DFT-PBE run on orthorhombic lutetium sulfide (space group Pnma, No. 62) finished: mass per unit volume = 7.22 g/cm³, formation energy with respect to competing phases = 57 meV/atom, cohesive energy = 5.48 eV atom⁻¹ [experiment: Lu2S3 (corundum, R-3c): density 6.26 g/cm³]
r2SCAN+rVV10 run on Pb2Bi2Te5 (space group P-3m1) finished: formation energy = -0.36 eV atom⁻¹ [experiment: formation enthalpy -225 kJ/mol]
r2SCAN+U linear response run on Li4Ni3O3F4 (space group I4/mmm), transition: Néel finished: linear-response MFA antiferromagnetic transition temperature T_N = 383 K, Weiss constant θ from linear-response Jij = -312 K, spin-wave bandwidth (linear response) = 114 meV, magnon velocity from linear response = 39.6 km s⁻¹
HSE06 with spin-orbit coupling run on monoclinic Ga2PdS4 (space group P2_1/c, No. 14) finished: calculated band gap Eg = 2.59 eV